At the PBEsol (partly with r2SCAN force constants) + T-matrix level, the point defect Zn_i in 4H-silicon carbide (4H, q = +2) (remark: not checked against measurements; the defect's scattering is probably a little low; a weak resonance can come from the cell's size) shows a phonon-scattering resonance frequency f_res of 5.1 THz.